First-principles data

| compound | symmetry | system | theory | remark | result |
|---|---|---|---|---|---|
| gas-phase ligand exchange MoHCp(CO)3 + SiH2Cl2 → MoCpCl(CO)3 + SiH3Cl | - | - | ωB97M-V//ωB97X-D3(BJ) | - | Eckart tunneling correction factor for the highest transition state at 100 °C 1; Eckart tunneling correction factor for the highest transition state at 200 °C 1; Eckart tunneling correction factor for the highest transition state at 300 °C 1; Eckart tunneling correction factor for the highest transition state at 400 °C 1 |
| amorphous In-Zn mixed oxide with a molar In-to-Zn ratio of 2:1 | - | O atom (bonded to 3 In and 1 Zn; 3.00 Å from the defect) at interstitial H (charge -1; as H on metal; nearest metals In at 1.8 Å, In at 1.8 Å, In at 3.2 Å, In at 3.5 Å and In at 3.6 Å) | r2SCAN | such values missed their lab check; a learned potential made the glass; usually not the lowest form at this charge; includes a lasting rearrangement of the glass | ¹⁷O quadrupolar coupling constant C_Q 3.61 MHz; quadrupolar asymmetry parameter η_Q 0.44 |
| fluorinated rutile GeO2(110), with 5.6 terminal F and 5.6 bridging F per nm², after adsorbing 0.9 HF per nm² | - | 1.07 nm² cell | r2SCAN+rVV10 | sensitive to the slab's thickness | ⟨q_Bader⟩, added F, CN_H = 1 -0.74 e; ⟨d(F–H)⟩ for added F bonded to 1 H 0.930 Å |
| GaAs | F-43m | Te on As's site at the Ga core of the Lomer edge dislocation, Burgers vector 1/2⟨110⟩, line along ⟨110⟩, glide plane (001), core structure: 5/7 ring, one defect per 16.0 Å of line | r2SCAN | the crystal between the cell's cores is strongly sheared | d_min(Te–X) in bulk, X = any neighboring atom, charge state +1 2.68 Å; Löwdin atomic charge on Te in the bulk (q = +1) 0.30 e |
| clean rutile SnO2(110) surface | - | reaction Sn* + TaF5(g) → [1 Ta in Sn's place, with 1 F adsorbed]* + SnF4(g) at a top Sn atom (originally bonded to 5 O), 1.29 nm² cell | RPBE//r2SCAN+rVV10 | not checked against measurements; sensitive to the slab's thickness | reaction energy ΔE of the surface conversion 1.17 eV |
| the aqueous cleavage of the Si-O bond of Si(OH)3-OAs(OH)2 (a cluster model of arsenic-doped oxide) by HF with HCl | - | 3 further explicit waters, etchant at 1 mol/L, its parts already together, associative path | ωB97M-V/C-PCM//B3LYP-D4 | this method missed its lab check | relative free energy of the product complex (PC) at 25 °C, with the sum of the isolated reactants set to zero -7.2 kJ/mol |
| B1 MgO | - | Li_Mg–V_Mg complex, charge 0, spin 1/2, about C2v symmetry, nucleus: O with 1 O at 1.33 Å, 1 Li at 2.07 Å and 2 Mg at 2.32 Å, with the most spin, mean of 2 alike | DD-PBE0 on HSE06 geometries | the sign means little, as η is near 1 | ¹⁷O nuclear quadrupole coupling e²Qq/h 15.6 MHz |
| GaSb (F-43m) with Si on 6.25% of the Sb sites (1.1×10²¹ cm⁻³) | - | periodic array of neutral dopants, at the undoped r2SCAN+rVV10 lattice, no spin-orbit coupling | TASK on r2SCAN geometries | not checked against measurements | host-core-aligned shift of the valence band maximum (VBM) with doping 0.093 eV; band-unfolding weight of the VBM state 99 %; proportion of the VBM wavefunction residing on Si 2.7 %; ΔE_C on doping (host-core aligned) 0.113 eV; Bloch spectral weight of the CB edge 99 %; Si contribution to the conduction band minimum 2.3 % |